Calculated properties

[r2SCAN] Zr3In2Al (P4/mmm): phonon-limited resistivity at 300 K along the best direction in r2SCAN, with any correction for spin-orbit coupling = 14.22 μΩ cm
[r2SCAN] Zr8C3O2 (C2/m): phonon-limited resistivity at 300 K along the best direction in r2SCAN, with any correction for spin-orbit coupling = 63.43 μΩ cm
[r2SCAN] Rh8Zn5B4 (Cmmm): phonon-limited resistivity at 300 K along the best direction in r2SCAN, with any correction for spin-orbit coupling = 8.88 μΩ cm
[r2SCAN] Mo, spin-orbit: if heavy: phonon-limited resistivity at 300 K along the best direction in r2SCAN, with any correction for spin-orbit coupling = 5.47 μΩ cm, ratio of the highest to the lowest resistivity by direction in r2SCAN, with any correction for spin-orbit coupling = 1.00, phonon-limited resistivity at 77 K by Ziman's formula in r2SCAN, with any correction for spin-orbit coupling = 0.59 μΩ cm, rise of the phonon-limited resistivity with temperature at 300 K in r2SCAN, with any correction for spin-orbit coupling = 0.381 % per K, Drude lifetime of the electrons at 300 K in r2SCAN, with any correction for spin-orbit coupling = 11.9 fs, plasma energy in r2SCAN, with any correction for spin-orbit coupling = 8.67 eV
[r2SCAN] Sc4GaS2 (Cmcm): phonon-limited resistivity at 300 K along the best direction in r2SCAN, with any correction for spin-orbit coupling = 60.41 μΩ cm
[r2SCAN] GeSiTi (Cmcm, orthorhombic): phonon-limited resistivity at 300 K along the best direction in r2SCAN, with any correction for spin-orbit coupling = 15.08 μΩ cm
[r2SCAN] rock-salt TiN (Fm-3m), spin-orbit: if heavy: phonon-limited resistivity at 300 K along the best direction in r2SCAN, with any correction for spin-orbit coupling = 16.48 μΩ cm, ratio of the highest to the lowest resistivity by direction in r2SCAN, with any correction for spin-orbit coupling = 1.00, phonon-limited resistivity at 77 K by Ziman's formula in r2SCAN, with any correction for spin-orbit coupling = 1.19 μΩ cm, rise of the phonon-limited resistivity with temperature at 300 K in r2SCAN, with any correction for spin-orbit coupling = 0.435 % per K, Drude lifetime of the electrons at 300 K = 4.8 fs, plasma energy in r2SCAN = 7.86 eV; vs experiment: plasma energy = 7 eV
[r2SCAN] In4La (Imma, orthorhombic): phonon-limited resistivity at 300 K along the best direction in r2SCAN, with any correction for spin-orbit coupling = 30.09 μΩ cm
[r2SCAN] N5Sc4Zr (I4/m, tetragonal), spin-orbit: if heavy: phonon-limited resistivity at 300 K along the best direction in r2SCAN, with any correction for spin-orbit coupling = 11.65 μΩ cm, ratio of the highest to the lowest resistivity by direction in r2SCAN, with any correction for spin-orbit coupling = 1.02, phonon-limited resistivity at 77 K by Ziman's formula in r2SCAN, with any correction for spin-orbit coupling = 0.34 μΩ cm, rise of the phonon-limited resistivity with temperature at 300 K in r2SCAN, with any correction for spin-orbit coupling = 0.538 % per K, Drude lifetime of the electrons at 300 K in r2SCAN, with any correction for spin-orbit coupling = 19.9 fs, plasma energy in r2SCAN, with any correction for spin-orbit coupling = 4.57 eV
[r2SCAN] PPd5 (C2/m, monoclinic): phonon-limited resistivity at 300 K along the best direction in r2SCAN, with any correction for spin-orbit coupling = 17.07 μΩ cm
[r2SCAN] Nb3Ge2 (P4/mbm): phonon-limited resistivity at 300 K along the best direction in r2SCAN, with any correction for spin-orbit coupling = 50.95 μΩ cm
[r2SCAN] C2NbV2 (R-3m, rhombohedral): phonon-limited resistivity at 300 K along the best direction in r2SCAN, with any correction for spin-orbit coupling = 16.10 μΩ cm
[r2SCAN] AlTc2 (I4/mmm, tetragonal): phonon-limited resistivity at 300 K along the best direction in r2SCAN, with any correction for spin-orbit coupling = 12.28 μΩ cm
[r2SCAN] BNb2S (P6_3/mmc, hexagonal): phonon-limited resistivity at 300 K along the best direction in r2SCAN, with any correction for spin-orbit coupling = 17.20 μΩ cm
[r2SCAN] α-SiZr: phonon-limited resistivity at 300 K along the best direction in r2SCAN, with any correction for spin-orbit coupling = 19.03 μΩ cm
[r2SCAN] TmNiGe (Pnma): phonon-limited resistivity at 300 K along the best direction in r2SCAN, with any correction for spin-orbit coupling = 24.17 μΩ cm
[r2SCAN] N4Sc3Ti (Cmmm, orthorhombic): phonon-limited resistivity at 300 K along the best direction in r2SCAN, with any correction for spin-orbit coupling = 13.56 μΩ cm
[r2SCAN] L12 In3Y: phonon-limited resistivity at 300 K along the best direction in r2SCAN, with any correction for spin-orbit coupling = 13.45 μΩ cm
[r2SCAN] CuIn2Tm (I4/mmm, tetragonal): phonon-limited resistivity at 300 K along the best direction in r2SCAN, with any correction for spin-orbit coupling = 11.01 μΩ cm
[r2SCAN] Ru3YZr2 (P4/mmm, tetragonal): phonon-limited resistivity at 300 K along the best direction in r2SCAN, with any correction for spin-orbit coupling = 4.43 μΩ cm
[r2SCAN] NRuV2 (P6_3/mmc, hexagonal): phonon-limited resistivity at 300 K along the best direction in r2SCAN, with any correction for spin-orbit coupling = 27.05 μΩ cm
[r2SCAN] Ca2O3Sc (Immm, orthorhombic): phonon-limited resistivity at 300 K along the best direction in r2SCAN, with any correction for spin-orbit coupling = 21.90 μΩ cm
[r2SCAN] RhBe (Pm-3m): phonon-limited resistivity at 300 K along the best direction in r2SCAN, with any correction for spin-orbit coupling = 6.03 μΩ cm
[r2SCAN] AlLa2Mg3 (R-3m, rhombohedral): phonon-limited resistivity at 300 K along the best direction in r2SCAN, with any correction for spin-orbit coupling = 26.42 μΩ cm